With r²SCAN, we obtain for Si on In's site next to a vacancy of In in bixbyite In2O3 (Ia-3) (charge -2, on the In site with 6 O at 2.18 Å and the In site with 6 O at 2.13 to 2.23 Å, atom: Si with 4 O at 1.63 to 1.68 Å, part of the defect) a ground-state partial charge on silicon from Bader analysis of 3.15 e.